Calculated properties

| crystal | case | functional | remark | result |
|---|---|---|---|---|
| amorphous HfO2 with 6.7 OH per nm², then with OH replaced by Cl at 5.0 per nm² | recoil ejection of Cl from the surface, kick along the outward normal to the Cl atom, which has 3 Cl-Hf bonds to the surface and lies 2.01 Å below the highest atom, 1.19 nm² cell at 0 K, one trajectory after a recoil of 7.69 eV | r2SCAN molecular dynamics | the fragment may still share charge with the slab where its flight was stopped; a learned potential made the glass | force pulling the Cl back (at 75.82 fs) 0.60 eV/Å; force pulling the Cl back (at 90.82 fs) 0.41 eV/Å; force pulling the Cl back (at 105.82 fs) 0.26 eV/Å |
| rearranged form of amorphous InGaZnO4 with OH, then modified (added HCl: 0.9 per nm²) | recoil ejection of Cl from the surface, kick along the outward normal to the Cl atom, which has 1 Cl-In bond to the surface and is outermost, 1.16 nm² cell at 0 K, one trajectory after a recoil of 4.817 eV | r2SCAN molecular dynamics | a learned potential made the glass | force pulling the Cl back (at 10.3 fs) 1.59 eV/Å; force pulling the Cl back (at 22.3 fs) 1.59 eV/Å; force pulling the Cl back (at 34.3 fs) 1.29 eV/Å; force pulling the Cl back (at 47.8 fs) 0.98 eV/Å; force pulling the Cl back (at 62.8 fs) 0.70 eV/Å |